RPBE predicts that H diffusion along the (10-13)[1-210] symmetric tilt grain boundary in hcp Ru (remark: the same calculation in r2SCAN missed its lab check) has an interstitial H migration energy along [1-210] of 0.37 eV and an interstitial H migration energy along [30-3-2] of 0.85 eV.